the relaxation of a second structure type (r2SCAN) gives half-Heusler AgMgSb a DFT band gap in the ZrBeSi-type structure of 0.00 eV.